DFT results

Q: What does rMS-RPBEl give for neutral interstitial titanium in trigonal dititanium carbide (Ti2C) (space group P-3m1, No. 164) (titanium-rich, 27 atoms/cell) (remark: doubtful: it includes the strain energy of another functional's geometry)?
A: The defect formation energy is 4.3 eV.

Task: estimate the LDA result for the trigonal Au6GeBi2 (10-10) surface (space group P-3m1, No. 164) (10.1-Å-thick slab) (remark: doubtful: it includes the strain energy of another functional's geometry).
Answer: surface energy 0.8 J/m²

Task: estimate the HSE06 result for the monoclinic Cd3HgSeTe3 (0 1 0) surface (space group Cm, No. 8) (4.5-Å-thick slab).
Answer: electron affinity 3.4 eV

Task: estimate the r2SCAN result for triclinic Ta2Nb2AsP7 (space group P1, No. 1).
Answer: calculated band gap 0.0 eV

Q: What does r2SCAN give for cubic YSc3Rh4Te4 (space group P-43m, No. 215)?
A: The energy of formation is -1.2 eV per atom.

Task: estimate the HSE06 result for the trigonal InSiO3 (11-20) surface (space group P-31m, No. 162) (9.5-Å-thick slab).
Answer: calculated smallest direct gap 3.784 eV

Q: What does MS-PBEl give for the tetragonal YTiNbIr2 (1 0 0) surface (space group I-4m2, No. 119) (8.6-Å-thick slab)?
A: The work function is 3.9 eV.

Task: estimate the HSE06 result for the (10-11) surface of hexagonal Gd2O2S (space group P-3m1) (5.9 Å film) (remark: doubtful: it includes the strain energy of another functional's geometry).
Answer: surface energy 1.7 J/m²